DFT results

Crystal & Space group & System & Functional & Remark & Result \\
\hline
PtSe₂ & R-3m & - & r²SCAN & doubtful: it includes the strain energy of another functional's geometry & heat of formation -0.45 eV per atom \\
TaCrB₄(11-20) surface & P6/mmm & 9.2 Å slab & r²SCAN & doubtful: it includes the strain energy of another functional's geometry & surface energy per unit area 3.03 J/m² \\